Computed values

alpha-cristobalite SiO2 (101) surface carrying 4.9 × 10¹⁴ single silanols/cm², band of the torsion of OH bonded to Si (one mode per cell) at the reacting site after the step O-H* + SiMe3(OEt) → O-SiMe2(OEt)* + CH4, 1.6 nm² supercell; r2SCAN+rVV10 (remark: such values missed their lab check in r2SCAN+rVV10; the product may have lower forms; less sure, as it couples to atoms that were held); harmonic normal-mode frequency: 624 cm⁻¹; ν̃_harm with H replaced by ²H: 450 cm⁻¹